{"formula": "In2SeS", "sg": "R3m, rhombohedral", "xc": "PBE+D3(BJ)", "m_e* [mₑ]": 0.10}
{"formula": "Sc2YInO6", "sg": "R3", "xc": "PBE", "m_e* [mₑ]": 0.53}
{"formula": "Sr4AlGa3Si4H4", "sg": "P3m1, trigonal", "xc": "LDA", "remark": "doubtful: the gap is so narrow that the bands may be inverted", "m_e* [mₑ]": 0.27}
{"formula": "LaScAs2O8", "sg": "I-4m2, tetragonal", "xc": "r2SCAN", "m_e* [mₑ]": 0.57}
{"formula": "Al5GaAs4Sb2", "sg": "Cm", "xc": "PBE", "m_e* [mₑ]": 0.08}
{"formula": "MgZn2S2Se", "sg": "P3m1, trigonal", "xc": "PBEsol", "m_e* [mₑ]": 0.16}
{"formula": "MgCd2Zn3O6", "sg": "R3, rhombohedral", "xc": "PBEsol", "m_e* [mₑ]": 0.13}
{"formula": "InGaAl3P2As3", "sg": "Cm, monoclinic", "xc": "PBE", "m_e* [mₑ]": 0.10}
{"formula": "AlGa7P7Sb", "sg": "Cm, monoclinic", "xc": "PBE", "m_e* [mₑ]": 0.14}
{"formula": "Nb2O5", "sg": "P21/m", "xc": "PBE", "remark": "doubtful", "m_e* [mₑ]": 1.00, "measured": "Nb2O5 (phase not stated): electron mass 3 m_e (density-of-states)"}
{"formula": "InAlO3", "sg": "Cm, monoclinic", "xc": "PBEsol", "m_e* [mₑ]": 0.26}
{"formula": "MgCdZn4O6", "sg": "Cm", "xc": "PBE", "m_e* [mₑ]": 0.16}
{"formula": "MgHg3Zn4S8", "sg": "R3m, rhombohedral", "xc": "optB88-vdW", "m_e* [mₑ]": 0.10}
{"formula": "Ga4AlP5", "sg": "I-4m2, tetragonal", "xc": "PBE+D3(BJ)", "remark": "doubtful", "m_e* [mₑ]": 0.34}
{"formula": "yttrium orthoaluminate", "sg": "P3m1, trigonal", "xc": "PBEsol", "m_e* [mₑ]": 0.38}
{"formula": "Ga2SeS", "sg": "P3m1, trigonal", "case": "isolated sheet, 4L", "xc": "r2SCAN+D3(BJ)", "m_e* [mₑ]": 0.43}
{"formula": "In3AlP3Sb", "sg": "Pmm2, orthorhombic", "xc": "PBEsol", "m_e* [mₑ]": 0.05}
{"formula": "VNbO5", "sg": "P2/m, monoclinic", "xc": "PBE", "m_e* [mₑ]": 1.25}
{"formula": "CsSrBr2Cl", "sg": "Pm, monoclinic", "xc": "LAK", "m_e* [mₑ]": 0.39}
{"formula": "α-MgCl2", "sg": "R-3m", "case": "sheet, 3 layers", "xc": "r2SCAN+D3(BJ)", "m_e* [mₑ]": 0.37}
{"formula": "Mg2SnPbO4", "sg": "I4mm, tetragonal", "xc": "PBE+D3(BJ)", "m_e* [mₑ]": 0.53}
{"formula": "In2GaSc3N6", "sg": "P31m", "xc": "rVV10", "m_e* [mₑ]": 0.19}
{"formula": "In4ScAlAs6", "sg": "P3m1, trigonal", "xc": "r2SCAN", "m_e* [mₑ]": 0.09}
{"formula": "Na3OCl", "sg": "Pm-3m, cubic", "xc": "PBEsol", "m_e* [mₑ]": 0.35}
{"formula": "Ca4I5Br3", "sg": "Cm, monoclinic", "xc": "PBEsol", "m_e* [mₑ]": 0.63}
{"formula": "CdGaAlTe4", "sg": "C2, monoclinic", "xc": "PBE", "m_e* [mₑ]": 0.30}
{"formula": "AlInGa4As6", "sg": "Cm", "xc": "LDA", "m_e* [mₑ]": 0.03}
{"formula": "Ag2AlF5", "sg": "P4/mmm, tetragonal", "xc": "PBE", "m_e* [mₑ]": 0.52}
{"formula": "BaSrF2Cl2", "sg": "Imma, orthorhombic", "xc": "PBE", "m_e* [mₑ]": 0.59}
{"formula": "Cd3Br4Cl2", "sg": "P-1, triclinic", "xc": "PBEsol+D3", "m_e* [mₑ]": 0.29}
{"formula": "HfSn2S6", "sg": "C2/m, monoclinic", "case": "isolated sheet, 1-layer slab", "xc": "LDA", "remark": "doubtful", "m_e* [mₑ]": 0.54}
{"formula": "Al2B4P5N", "sg": "C222, orthorhombic", "xc": "RPBE", "remark": "doubtful", "m_e* [mₑ]": 0.35}